Simulation summary

bixbyite Ti2O3 (space group Ia-3) by r²SCAN+U with independent particles and r²SCAN+U's gap, where absorption reaches 1 per μm -> photon energy at which absorption reaches 1 per μm 0.77 eV
Bi12GeO20 (space group I23) by r²SCAN with independent particles and HSE06's gap, where absorption reaches 1 per μm (remark: by direct transitions alone, 0.34 eV above the indirect gap) -> photon energy at which absorption reaches 1 per μm 4.06 eV
Pt2GaSbS2 (space group P21), gap: G0W0, wavelength: 248, thickness: 500 by r²SCAN with independent particles and G0W0's gap, where absorption reaches 1 per μm (remark: by direct transitions alone, 0.56 eV above the indirect gap) -> photon energy at which absorption reaches 1 per μm 0.98 eV
YCu2O4 (space group C2/c) by r²SCAN+U with independent particles and r²SCAN+U's gap, where absorption reaches 1 per μm (remark: by direct transitions alone, 0.07 eV above the indirect gap) -> photon energy at which absorption reaches 1 per μm 0.85 eV
Cr3Rh2O12 (space group P21/c) by r²SCAN+U with independent particles and r²SCAN+U's gap, where absorption reaches 1 per μm (remark: by direct transitions alone, 0.12 eV above the indirect gap) -> photon energy at which absorption reaches 1 per μm 1.06 eV
Hg2CdSeS2 (space group Cmc21) by r²SCAN+rVV10 with independent particles and HSE06's gap, where absorption reaches 1 per μm -> photon energy at which absorption reaches 1 per μm 0.87 eV
TcBr3 (space group Pmmn) by r²SCAN+rVV10 with independent particles and HSE06's gap, where absorption reaches 1 per μm -> photon energy at which absorption reaches 1 per μm 1.54 eV
LaMoO3 (space group Pnma) by r²SCAN+U with independent particles and r²SCAN+U's gap, where absorption reaches 1 per μm (remark: 0.31 eV above the gap) -> photon energy at which absorption reaches 1 per μm 3.30 eV